DFT results

At the r2SCAN+rVV10 level, a substrate-free ultrathin film of anatase-type TiO2 (parent space group I41/amd, (100) orientation, 8 cation layers) (cell: 2×1, cell area: 72 Å², H2O uptake: 4 per face per cell) (remark: not checked against measurements; these methods wrongly put other TiO2 phases below rutile) shows an energy relative to the bulk rutile (P42/mnm) phase and free H2O at 0 K of -9.5 meV per cation and an energy of the crystal that it was cut from relative to the bulk rutile (P42/mnm) phase of -4.3 meV per cation.